First-principles data

LaSc2S4Br [P4/mmm], shear strain of +1.5% between the [001] and [100] directions; DFT (PBEsol); electron band mass: 0.72 m0
Ge5Si3 [P3m1], ε_[1-100] = +1.2%, uniaxial; GFN1-xTB (tight binding); E_strain: 1.071 meV atom⁻¹; uniaxial stress (tension positive): 1.225 GPa